AlIn4N4As (space group R3m) was studied in r2SCAN meta-GGA, where its V/N equals 16.6 Å³ per atom.
ordered Ga0.75Al0.25N (space group P3m1) (-0.8% uniaxial strain along [0001]) was studied in GLLB-SC, where its electron effective mass equals 0.23 m_0.
Within r2SCAN meta-GGA, HfIn3Sc3Se8 (space group R-3m) is found to have a G_VRH of 25.44 GPa, an E_VRH of 62.63 GPa, an elastic stiffness constant C11 of 85.46 GPa, an elastic stiffness constant C12 of 21.26 GPa and an elastic stiffness constant C13 of 18.57 GPa.
Within optPBE-vdW, NbScSr2O6 (space group I4/m) is found to have a theoretical minimum direct band gap of 3.049 eV.